Calculated properties

manganese atom replacing aluminum at the Σ3 [1-10](111) symmetric tilt grain boundary in IrAl of CsCl type, one segregated atom for every 0.62 nm² of boundary by DFT (PBEsol) (remark: not checked against measurements) => segregation energy from a substitutional site in bulk IrAl (negative if bound) (most stable site) 0.09 eV